Computed values

Compound; System; Method; Remark; Zn 2p BE shift vs. mean Zn BE of the defect-free film [eV]
low-density a-InGaZnO4 model with ρ = 5.24 g·cm⁻³; "Zn atom (neighbours O at 1.99, 2.03, 2.08 and 2.09 Å; H at 1.83 Å; nearest metal Zn at 2.93 Å; 1.83 Å from the defect) at interstitial H (charge -1; as H on metal; nearest metals Zn at 1.8 Å, In at 1.9 Å, Zn at 2.7 Å, Ga at 2.7 Å and In at 2.8 Å)"; HSE06 ΔSCF on r²SCAN geometries; "not checked against measurements; a learned potential made the glass; usually not the lowest form at this charge; includes a lasting rearrangement of the glass; without the cell's charged background, about 0.2 eV higher per unit of positive charge"; -0.41